compound, symmetry, functional, result
dittmarite-type KMnPO4·H2O, -, r²SCAN+U, absolute value of the nuclear quadrupole coupling constant of manganese 11.3 MHz; highest pure quadrupole resonance frequency of manganese 3.38 MHz; zz component of the H electric-field-gradient tensor in its principal axis system 3.65 ×10²¹ V/m²; EFG asymmetry (H) 0.08; absolute value of the nuclear quadrupole coupling constant of hydrogen 0.252 MHz; highest pure quadrupole resonance frequency of hydrogen 0.194 MHz
La2MgTe4, I-42d, r²SCAN+rVV10, absolute value of the nuclear quadrupole coupling constant of lanthanum 40.8 MHz; highest pure quadrupole resonance frequency of lanthanum 8.43 MHz; zz component of the Te electric-field-gradient tensor in its principal axis system -11.9 ×10²¹ V/m²; EFG asymmetry (Te) 0.75
Li3Cr3SiO8, #166, r²SCAN+U, absolute value of the nuclear quadrupole coupling constant of chromium 7.87 MHz; highest pure quadrupole resonance frequency of chromium 4.08 MHz; zz component of the Si electric-field-gradient tensor in its principal axis system 0.65 ×10²¹ V/m²; EFG asymmetry (Si) 0.07
Mg2Ni3Zn, #166, DFT (r2SCAN), absolute value of the nuclear quadrupole coupling constant of nickel 19.2 MHz; highest pure quadrupole resonance frequency of nickel 9.70 MHz; zz component of the Zn electric-field-gradient tensor in its principal axis system -8.43 ×10²¹ V/m²; EFG asymmetry (Zn) 0.00; absolute value of the nuclear quadrupole coupling constant of zinc 24.9 MHz; highest pure quadrupole resonance frequency of zinc 7.46 MHz
HfNi2Pt, #123, DFT (r2SCAN), absolute value of the nuclear quadrupole coupling constant of nickel 10.8 MHz; highest pure quadrupole resonance frequency of nickel 6.18 MHz
TiVZn, #11, DFT (r2SCAN), absolute value of the nuclear quadrupole coupling constant of vanadium 2.52 MHz; highest pure quadrupole resonance frequency of vanadium 0.540 MHz; zz component of the Zn electric-field-gradient tensor in its principal axis system 3.93 ×10²¹ V/m²; EFG asymmetry (Zn) 0.36; absolute value of the nuclear quadrupole coupling constant of zinc 11.6 MHz; highest pure quadrupole resonance frequency of zinc 3.40 MHz
HfTi2Ir3, P4/mmm, DFT (r2SCAN), absolute value of the nuclear quadrupole coupling constant of titanium 5.76 MHz; highest pure quadrupole resonance frequency of titanium 1.23 MHz
NiPtCrO6, #163, r²SCAN+U, absolute value of the nuclear quadrupole coupling constant of chromium 15.7 MHz; highest pure quadrupole resonance frequency of chromium 7.83 MHz; zz component of the O electric-field-gradient tensor in its principal axis system 6.85 ×10²¹ V/m²; EFG asymmetry (O) 0.21; absolute value of the nuclear quadrupole coupling constant of oxygen 4.24 MHz; highest pure quadrupole resonance frequency of oxygen 1.26 MHz
HfTa2Ga2, P4/mbm, DFT (r2SCAN), absolute value of the nuclear quadrupole coupling constant of tantalum 501 MHz; highest pure quadrupole resonance frequency of tantalum 105 MHz; zz component of the Ga electric-field-gradient tensor in its principal axis system -2.08 ×10²¹ V/m²; EFG asymmetry (Ga) 0.04; absolute value of the nuclear quadrupole coupling constant of gallium 8.59 MHz; highest pure quadrupole resonance frequency of gallium 4.30 MHz
Mg3ZnAl, #12, DFT (r2SCAN), absolute value of the nuclear quadrupole coupling constant of aluminum 1.36 MHz; highest pure quadrupole resonance frequency of aluminum 0.366 MHz
InAlS3, #36, r²SCAN+rVV10, absolute value of the nuclear quadrupole coupling constant of aluminum 5.55 MHz; highest pure quadrupole resonance frequency of aluminum 1.63 MHz
Ca2Au15Bi2, R-3m, DFT (r2SCAN), absolute value of the nuclear quadrupole coupling constant of bismuth 152 MHz; highest pure quadrupole resonance frequency of bismuth 25.3 MHz